| crystal | symmetry | case | functional | remark | surface energy [J/m²] |
|---|---|---|---|---|---|
| Li2Se2Zn | Pmn2_1, #31 | (122) surface plane | r2SCAN+rVV10 | - | 0.53 |
| Mg2TiSnAs4 | I-42m | (103) surface | r2SCAN+rVV10 | may be polar | 0.87 |
| As24BeMg11Si12 | P1, #1 | (100) surface plane | DFT-r2SCAN | may be polar | 0.90 |
| Al5FeZr3 | P-3m1, #164 | (11-22) surface plane | DFT-r2SCAN | - | 1.94 |
| Rb2VSe3 | C2/m | (11-2) surface | r2SCAN+rVV10 | perhaps lowered by a distortion | 0.29 |
| SrZn4 | I4/mmm, #139 | (101) surface plane | DFT-r2SCAN | - | 0.99 |
| AgAlBeCdS4 | I-4, #82 | (110) surface plane | r2SCAN+rVV10 | - | 1.03 |
| Tl2Sn2S5 | C2/c | (021) surface | r2SCAN+rVV10 | - | 0.34 |
| Na3Pd13Si2 | P4/mmm, #123 | (001) surface plane | DFT-r2SCAN | - | 0.97 |
| Li2BeSiC2 | I-42d | (111) surface | DFT-r2SCAN | may be polar | 1.56 |
| LaNa3O6 | P2_13, #198 | (100) surface plane | DFT-r2SCAN | - | 0.51 |
| Hg2Cd2TeSe3 | C2 | (210) surface | r2SCAN+rVV10 | - | 0.36 |